DFT results

crystal	space group	system	method	substitutional energy [eV]
6R-tantalum diselenide	R3m	P atom occupying a Se lattice site (P_{Se}) (site 1 of 4), 1/16 substitution	SCAN+rVV10	0.80